DFT-LDA predicts that InAlBP₃(112̄0) (#156) (7.4 Å thin film) has an ionization potential (IP) of 5.4 eV.
DFT (PBEsol) predicts that LuBiO₄(001) (#13) (10.8 Å thin film) has an ionization potential (IP) of 7.3 eV.